Calculated properties

According to r2SCAN, Ti2NbZn [Fm-3m] has a compression modulus of 107 GPa.

According to r2SCAN, ordered Hf$_{0.5}$Zr$_{0.5}$RuH$_{3}$ [Amm2] has a compression modulus of 164 GPa.

At the r2SCAN level, Ir$_{3}$Rh$_{5}$ [P4/mmm] shows a compression modulus of 317 GPa.

According to r2SCAN, Mn$_{2}$Th$_{3}$Ge$_{7}$ [Cmmm] has a compression modulus of 98 GPa.

At the r2SCAN level, CrB-type IrTh shows a compression modulus of 139 GPa.

According to r2SCAN, Mn6Si2B [P-62m] has a compression modulus of 136 GPa.

According to r2SCAN+rVV10, AlBeTa$_{4}$ [P4/mcc] has a compression modulus of 196 GPa.

According to r2SCAN+rVV10, ZrHf$_{2}$N$_{2}$ [R-3m] has a compression modulus of 220 GPa.

At the r2SCAN+rVV10 level, Bi$_{3}$AsSe$_{3}$ [P2$_{1}$/m] shows a compression modulus of 30 GPa.

At the r2SCAN level, TlMg$_{31}$Ge$_{16}$ [I-43m] shows a compression modulus of 55 GPa.

According to PBEsol, WTb$_{16}$P$_{15}$ [Im-3m] has a compression modulus of 91 GPa.

According to r2SCAN, TiVI6 [R3] has a compression modulus of 9 GPa.

At the r2SCAN+rVV10 level, C$_{4}$N$_{6}$ [Cmce] shows a compression modulus of 12 GPa.

According to r2SCAN+rVV10, Th$_{3}$PrAs$_{4}$ [Cmmm] has a compression modulus of 100 GPa.

At the r2SCAN level, FeSb2O6 [P42/mnm] shows a compression modulus of 191 GPa.

According to r2SCAN, Rh5CdGa4 [P4/mmm] has a compression modulus of 192 GPa.

According to r2SCAN, PbZrSc [P4/nmm] has a compression modulus of 80 GPa.

According to r2SCAN+rVV10, SbAs3Te6 [Cm] has a compression modulus of 25 GPa.

At the PBEsol level, NiNbAs [Pnma] shows a compression modulus of 211 GPa.

According to r2SCAN, Sr2CuAl7 [P-4m2] has a compression modulus of 61 GPa.

At the r2SCAN+rVV10 level, BaGe$_{7}$P$_{12}$ [R-3] shows a compression modulus of 52 GPa.

At the r2SCAN level, VNbO$_{5}$ [Pnma] shows a compression modulus of 115 GPa.

According to r2SCAN, pyrochlore Ru$_{2}$Lu$_{2}$O$_{7}$ has a compression modulus of 216 GPa.

At the r2SCAN level, RhScGe [Pnma] shows a compression modulus of 147 GPa.

According to r2SCAN, Al$_{3}$Ni$_{4}$Si [Im-3m] has a compression modulus of 190 GPa.

At the r2SCAN level, SnLa$_{3}$O$_{6}$ [R-3] shows a compression modulus of 116 GPa.

According to r2SCAN, Al$_{2}$ZrMg [P4/mmm] has a compression modulus of 93 GPa.

According to r2SCAN, NiPt(CN)6 [Fm-3m] has a compression modulus of 63 GPa.

At the r2SCAN level, Rb$_{2}$CO$_{3}$ [P2$_{1}$/c] shows a compression modulus of 23 GPa.

According to r2SCAN+rVV10, SnAg$_{2}$Te$_{3}$ [Imm2] has a compression modulus of 43 GPa.

According to r2SCAN, Cu$_{2}$SrSi$_{2}$ [I4/mmm] has a compression modulus of 92 GPa.

At the r2SCAN level, Zn$_{6}$Ba$_{2}$Ge$_{3}$ [P-62m] shows a compression modulus of 54 GPa.